DFT results

tetragonal ordered Mg0.75Zn0.25O (P4/mmm, #123) / DFT-r2SCAN / volume: 9.4 Å³/atom